With r2SCAN, we obtain for Li₂SbNbO₆ (R-3) an energy of formation of -2.30 eV per atom.
With PBEsol, we obtain for InAs (Immm) an energy of formation of -0.06 eV per atom. As measured, InAs (F-43m) has a formation enthalpy of -58.6 kJ/mol, or -0.304 eV/atom (298 K).
Calculations on InGaSSe (P3m1) with r²SCAN+rVV10 (remark: doubtful: it includes the strain energy of another functional's geometry) yield an energy of formation of -0.69 eV per atom.
Calculations on InGaCl₂Br₂ (C2/m) with LDA (remark: doubtful: it includes the strain energy of another functional's geometry) yield an energy of formation of -1.03 eV per atom.